Ir1 Mg2 Sr1 Zn1 in P4/mmm by DFT-r2SCAN -> shear modulus 17.3 GPa, Young's modulus 47.3 GPa, Poisson ratio 0.37, density 5.36 g/cm³, hydrostatic bulk modulus 59.2 GPa, universal anisotropy index 18
B1 Se3 Y4 in Cmmm by DFT-r2SCAN -> shear modulus 54.6 GPa, Young's modulus 133 GPa, Poisson ratio 0.22, density 5.42 g/cm³, hydrostatic bulk modulus 80.1 GPa, universal anisotropy index 0.33
La1 N3 Rh1 in Cmmm by DFT-r2SCAN -> shear modulus 52.3 GPa, Young's modulus 136 GPa, Poisson ratio 0.30, density 6.72 g/cm³, hydrostatic bulk modulus 111 GPa, universal anisotropy index 1.4
CaMg2Pt2 in I4/mmm by DFT-r2SCAN -> shear modulus 27.2 GPa, Young's modulus 73.5 GPa, Poisson ratio 0.35, density 7.77 g/cm³, hydrostatic bulk modulus 78.6 GPa, universal anisotropy index 0.31
Ga1 Nb1 V2 in P4/mmm by DFT-r2SCAN -> shear modulus 83.5 GPa, Young's modulus 208 GPa, Poisson ratio 0.25, density 7.23 g/cm³, hydrostatic bulk modulus 138 GPa, universal anisotropy index 0.65
Br2 Fr1 I1 in R-3m by r2SCAN+rVV10 -> shear modulus 7.4 GPa, Young's modulus 18.9 GPa, Poisson ratio 0.28, density 5.35 g/cm³, hydrostatic bulk modulus 14.0 GPa, universal anisotropy index 2.4
Mn1 Mo2 S2 Se4 in Cc by r2SCAN+rVV10 -> shear modulus 31.0 GPa, Young's modulus 76.0 GPa, Poisson ratio 0.23, density 5.88 g/cm³, hydrostatic bulk modulus 36.3 GPa, universal anisotropy index 4.0
Ca1 Mg3 Pd1 in Cmmm by DFT-r2SCAN -> shear modulus 23.3 GPa, Young's modulus 59.6 GPa, Poisson ratio 0.28, density 3.13 g/cm³, hydrostatic bulk modulus 44.1 GPa, universal anisotropy index 0.69
Pt2 Si2 U1 in P4/nmm by DFT-r2SCAN -> shear modulus 57.3 GPa, Young's modulus 154 GPa, Poisson ratio 0.35, density 13 g/cm³, hydrostatic bulk modulus 168 GPa, universal anisotropy index 0.57
C2 Nb1 Zr1 in R-3m by DFT-r2SCAN -> shear modulus 198 GPa, Young's modulus 477 GPa, Poisson ratio 0.21, density 7.16 g/cm³, hydrostatic bulk modulus 271 GPa, universal anisotropy index 0.08 [experimental value: Zr0.5Nb0.5C (alloy, Fm-3m): Young's modulus = 451 GPa (before irradiation)]
YRhIrSi2 in I-4m2 by DFT-r2SCAN -> shear modulus 106 GPa, Young's modulus 265 GPa, Poisson ratio 0.25, density 8.96 g/cm³, hydrostatic bulk modulus 176 GPa, universal anisotropy index 0.18
sulvanite copper niobium sulfide by DFT-r2SCAN -> shear modulus 27.5 GPa, Young's modulus 68.1 GPa, Poisson ratio 0.24, density 4.14 g/cm³, hydrostatic bulk modulus 43.1 GPa, universal anisotropy index 0.70
Ag1 Fe1 Sn4 in I4/mcm by DFT-r2SCAN -> shear modulus 25.1 GPa, Young's modulus 66.4 GPa, Poisson ratio 0.33, density 8.15 g/cm³, hydrostatic bulk modulus 63.2 GPa, universal anisotropy index 1.5
Y4CS2 in Cmmm by DFT-r2SCAN -> shear modulus 54.8 GPa, Young's modulus 135 GPa, Poisson ratio 0.23, density 4.51 g/cm³, hydrostatic bulk modulus 82.0 GPa, universal anisotropy index 0.35
Sr4Mg3 in I4/mmm by DFT-r2SCAN -> shear modulus 11.1 GPa, Young's modulus 27.6 GPa, Poisson ratio 0.24, density 2.50 g/cm³, hydrostatic bulk modulus 17.7 GPa, universal anisotropy index 0.54
Mn1 Rh2 Zn1 in Fm-3m by DFT-r2SCAN -> shear modulus 83.5 GPa, Young's modulus 218 GPa, Poisson ratio 0.31, density 10 g/cm³, hydrostatic bulk modulus 187 GPa, universal anisotropy index 1.2